Calculated properties

r²SCAN+rVV10 gives La4Zn3Bi8 (space group I-42m) a V/N of 29.1 Å³ per atom. r²SCAN shifted to the HSE06 gap gives rhombohedral SrRhF6 (space group R-3) a zero-frequency electronic refractive index of 1.62, an ε_inf of 2.64, a real refractive index (589 nm) of 1.72, a long-wavelength birefringence of 0.026, a Δn at 589 nm of 0.066 and a threshold energy for direct absorption of 1 per micrometer of 2.37 eV. r²SCAN predicts that tetragonal ScPd8 (space group I4/mmm) has a stiffness matrix element C11 of 266 GPa, a stiffness matrix element C12 of 98.7 GPa, a stiffness matrix element C13 of 154 GPa, a stiffness matrix element C33 of 211 GPa, a stiffness matrix element C44 of 82.2 GPa and a stiffness matrix element C66 of 29.5 GPa. r²SCAN predicts that FrTl(SeO4)2 (space group R-3) has a r²SCAN energy gap without spin-orbit interaction of 2.71 eV.